Simulation summary

At the TASK on r2SCAN geometries level, crystalline InGaZnO4 (R3m) at a substitutional Se doping level of 1.4×10²¹/cm³ (O-site fraction 2.78%) (crystal with Ga and Zn in separate layers, periodic array of neutral dopants, site beside 1 Ga and 3 Zn, at the undoped r2SCAN lattice, site symmetry m, no spin-orbit coupling) (remark: not checked against measurements; another form is close in energy, and other methods may prefer it) shows a dopant-induced CB edge shift (host-core reference) of 0.067 eV, a band-unfolding weight of the CBM state of 97 % and a percentage contribution of selenium to the conduction band minimum (CBM) of 1.2 %. According to r2SCAN, 4H-SiC (P63mc) doped with gallium to 1.0×10²¹ cm⁻³ (2.08% of the carbon sites) (periodically repeated neutral dopants, h site coordinated by 4 Si, r2SCAN lattice constants of the pristine host, site symmetry 3m, no SOC) (remark: not checked against measurements; another form is close in energy, and other methods may prefer it) has a dopant-induced CB edge shift (host-core reference) of 0.009 eV, a band-unfolding weight of the CBM state of 96 %, a percentage contribution of gallium to the conduction band minimum (CBM) of 2.5 % and an energy of the minority-spin conduction band edge relative to the majority-spin edge of 0.010 eV. According to r2SCAN, 4H-SiC (P63mc) doped with tin to 1.0×10²¹ cm⁻³ (2.08% of the carbon sites) (periodically repeated neutral dopants, h site coordinated by 4 Si, r2SCAN lattice constants of the pristine host, site symmetry 3m, no SOC) (remark: not checked against measurements; another form is close in energy, and other methods may prefer it) has a dopant-induced CB edge shift (host-core reference) of -0.038 eV, a band-unfolding weight of the CBM state of 95 % and a percentage contribution of tin to the conduction band minimum (CBM) of 3.1 %. According to TASK on r2SCAN geometries, GaN (P63mc) with Si on 2.78% of the N sites (1.2×10²¹ cm⁻³) (periodic array of neutral dopants, at the undoped r2SCAN lattice, no spin-orbit coupling) (remark: not checked against measurements) has a dopant-induced CB edge shift (host-core reference) of 0.112 eV, a band-unfolding weight of the CBM state of 93 %, a percentage contribution of silicon to the conduction band minimum (CBM) of 0.8 % and an energy of the minority-spin conduction band edge relative to the majority-spin edge of 0.018 eV.